bare W(110) vs. amorphous Si₃N₄ (4.3 nm⁻² NH₂, 4.3 nm⁻² NH), initial uptake of MoCl5 after the inhibitor butanoic acid (100 Pa; a layer with a one-molecule gap in each cell wherever it stays), gas-phase precursor at a pressure of 10 Pa / transition-state theory on r2SCAN+rVV10 (no better than guessing on published processes) (remark: this method missed its lab check on sticking probabilities; first steps on ideal surfaces, not a film's selectivity; one patch of a glass that a learned potential made; the slab has a lower form; this approach missed its lab check on selectivity; uptake on Si3N4 is rough; uptake on W(110) is rough) / log10 of the uptake rate ratio of W(110) to Si₃N₄ at 250 °C 9.9 / log10 of the uptake rate ratio of W(110) to Si₃N₄ at 400 °C 8.8